Simulation summary

1. one sulfur atom incorporated in delta-phase Ni2Si at the nickel lattice site 3.8 Å below the (100) surface terminated by nickel, axes b < a < c, S relaxes off the site: rev-vdW-DF2 height of S above the clean surface's top atoms -1.93 Å, displacement of S from the lattice site 1.85 Å, distance from S to the nearest Ni 2.15 Å, distance from S to the nearest Si 2.42 Å, Bader charge of S -0.72 e, largest displacement of a host atom 1.04 Å
2. monoclinic ordered Ga0.125Al0.875N (space group Cm), interstitial Ti, an ordered alloy: DD-RSH-CAM (remark: a lower state may be missing; this method missed its lab check) highest stable charge 4 e, lowest stable charge -2 e
3. regular Si-O bond near the interface of HfO2/SiO2 on Si(001), 1.7 Å into the amorphous SiO2 from interface 1, the upper (001) face of Si against SiO2, total charge 0, reaction: among the atoms of Si-O + H2O, a step that breaks Hf-O and O-H and forms O-H and Si-O: r²SCAN+rVV10 + transition-state theory with a kT/h prefactor (remark: one path at one site in one model; a more direct path may be much lower; not checked against measurements) log10 of the zero-point-corrected forward rate per second (at 125 °C) -24.3, log10 of the zero-point-corrected forward rate per second (at 400 °C) -8.9, log10 of the zero-point-corrected reverse rate per second (at 125 °C) 5.6, log10 of the zero-point-corrected reverse rate per second (at 400 °C) 8.8
4. hexagonal close-packed Ru, vanadium substitutional neighboring a Ru vacancy, in the lowest form on its migration path: r2SCAN meta-GGA (remark: a rival form or path lies close; the same calculation in PBEsol missed its lab check) relaxation volume -4.4 Å³
5. a free-standing (101) film of 8 cation layers cut from polar orthorhombic (Pca21) HfO2, polar axis c, bare: PBEsol on r²SCAN+rVV10 geometries (remark: not checked against measurements; includes the effect of the field from its faces' net charge; it may have no barrier to the lower form; only metastable) excess energy per surface area (mean of both faces, relative to the crystal) 1.970 J/m², energy relative to the bulk monoclinic (P21/c) phase 619.3 meV per cation
6. gas-phase dissociation SnCl3(NEtMe) → SnCl2(NEtMe) + Cl: PBE0-D3(BJ)//ωB97X-D3(BJ) (remark: not checked against measurements) bond dissociation energy at 0 K 3.20 eV
7. an O vacancy holding one H in amorphous In-Ga-Zn oxide (In:Ga:Zn = 1:4:1), mean over 5 sites with 1 In + 2 Ga around the site: HSE06 hybrid DFT (remark: a learned potential made the glass; not checked against measurements) lowest single-hop barrier (charge +1, from H on metal to a hydroxyl) 1.36 eV
8. the gas-phase dissociation MoEtCl4 → MoCl4 + C2H5: r²SCAN-D4//ωB97X-D3(BJ) (remark: not checked against measurements) bond dissociation energy at 0 K 0.88 eV